First-principles data

We ran ωB97M-V/SMD//B3LYP-D4 on the aqueous cleavage of the Sn-O bond of Sn(CH3)(OH)2-OSn(OH)2CH3 (a cluster model of a tin-oxo resist) by Cl⁻ (3 further explicit waters, etchant at 1 mol/L, a path on which the metal first binds the new group) (remark: this method missed its lab check; the metal has fewer neighbors than in many solids, so may react far more easily than its film; the metal may hold too few waters; ωB97M-V's barriers on metals are below measured ones; forms with a further bridge, which can be much lower, were left out) and found that its continuum solvation contribution to the Gibbs energy of activation at 25 °C is -2.6 kJ mol⁻¹, its thermal enthalpy component of the free energy barrier at 25 °C is 1.1 kJ mol⁻¹ and its entropic contribution (−TΔS‡) to the Gibbs free energy of activation at 25 °C is -2.4 kJ mol⁻¹.
We ran ωB97M-V/SMD//B3LYP-D4 on aqueous hydrolysis of the Si–O bond in the Ga silicate model cluster Si(OH)$_{3}$-OGa(OH)$_{2}$(H$_{2}$O) with the assistance of H$_{3}$PO$_{4}$ (3 further explicit waters, etchant at 1 mol/L, associative path) (remark: this method missed its lab check; B3LYP-D4 and ωB97M-V disagree, so the saddle may be misplaced; the metal has fewer neighbors than in many solids, so may react far more easily than its film; the metal may hold too few waters; forms with a further bridge, which can be much lower, were left out) and found that its continuum solvation contribution to the Gibbs energy of activation at 25 °C is -38.0 kJ mol⁻¹, its vibrational zero-point term in the activation Gibbs energy at T = 25 °C is 1.0 kJ mol⁻¹, its thermal enthalpy component of the free energy barrier at 25 °C is -4.3 kJ mol⁻¹ and its entropic contribution (−TΔS‡) to the Gibbs free energy of activation at 25 °C is 10.5 kJ mol⁻¹.